{"compound": "Cd2ZnTe3", "space_group": "#9", "method": "HSE06 with spin-orbit coupling where it matters, at 300 K", "density-of-states mass of the holes in HSE06 [mₑ]": 0.68}